gas-phase reaction LiI → Li + I by CCSD(T)//PBE0-D3(BJ) (remark: not checked against measurements) => BDE_298 337.9 kJ mol⁻¹
the gas-phase reaction GeMe3(NHMe) → GeMe3 + NHMe by ωB97M-V//PBE0-D3(BJ) (remark: not checked against measurements) => BDE_298 338.7 kJ mol⁻¹, Gibbs free energy of reaction at 298 K and 1 bar 288 kJ mol⁻¹, Gibbs free energy of reaction at 500 K and 1 bar 253 kJ mol⁻¹, Gibbs free energy of reaction at 700 K and 1 bar 218 kJ mol⁻¹
the gas-phase reaction HfH → Hf + H by PBE0-D3(BJ) (remark: not checked against measurements; spin-orbit coupling is treated only roughly) => BDE_298 237.2 kJ mol⁻¹, reaction entropy at 298 K and 1 bar 83 J/(mol K)
gas-phase reaction GeEt4 → GeEt3 + Et by ωB97M(2)//PBE0-D3(BJ) => BDE_298 327.3 kJ mol⁻¹
gas-phase reaction AlH2F → AlH2 + F by CCSD(T)//PBE0-D3(BJ) (remark: not checked against measurements) => BDE_298 663.0 kJ mol⁻¹
the gas-phase reaction Co(acnac)2 → Co(acnac) + acnac, acnac: 4-methylamino-3-penten-2-onato by ωB97M(2)//PBE0-D3(BJ) (remark: not checked against measurements; a ground state's spin is unsure) => BDE_298 413.5 kJ mol⁻¹
gas-phase reaction SiMe3(OSiH3) → SiMe3 + OSiH3 by PBE0-D3(BJ) (remark: not checked against measurements) => BDE_298 541.2 kJ mol⁻¹, reaction entropy at 298 K and 1 bar 163 J/(mol K)
gas-phase reaction SiF3(OEt) → SiF2(OEt) + F by ωB97M(2)//PBE0-D3(BJ) => BDE_298 678.8 kJ mol⁻¹
gas-phase reaction TaOF3 → TaOF2 + F by ωB97M(2)//PBE0-D3(BJ) => BDE_298 623.9 kJ mol⁻¹
gas-phase reaction SiF3(NHEt) → SiF3 + NHEt by CCSD(T)//PBE0-D3(BJ) (remark: not checked against measurements) => BDE_298 472.4 kJ mol⁻¹
gas-phase reaction SnMe3(OCH2CF3) → SnMe3 + OCH2CF3 by r²SCAN-D4//PBE0-D3(BJ) (remark: not checked against measurements) => BDE_298 342.1 kJ mol⁻¹
gas-phase reaction ReF2 → ReF + F by PBE0-D3(BJ) (remark: a ground state's spin is unsure) => BDE_298 556.3 kJ mol⁻¹, reaction entropy at 298 K and 1 bar 128 J/(mol K)
gas-phase reaction Cu(hfac)(NH3) → Cu(hfac) + NH3, hfac: hexafluoroacetylacetonato by PBE0-D3(BJ) (remark: this method missed its lab check) => BDE_298 136.8 kJ mol⁻¹, reaction entropy at 298 K and 1 bar 129 J/(mol K)
gas-phase reaction ZrCp(NMe2)3 → ZrCp(NMe2)2 + NMe2 by r²SCAN-D4//PBE0-D3(BJ) (remark: not checked against measurements) => BDE_298 325.3 kJ mol⁻¹
gas-phase reaction Al(iBu)Cl2 → AlCl2 + iBu by ωB97M-V//PBE0-D3(BJ) (remark: not checked against measurements) => BDE_298 343.1 kJ mol⁻¹, Gibbs free energy of reaction at 298 K and 1 bar 289 kJ mol⁻¹, Gibbs free energy of reaction at 500 K and 1 bar 251 kJ mol⁻¹, Gibbs free energy of reaction at 700 K and 1 bar 212 kJ mol⁻¹
gas-phase reaction GeI3 → GeI2 + I by r²SCAN-D4//PBE0-D3(BJ) => BDE_298 117.6 kJ mol⁻¹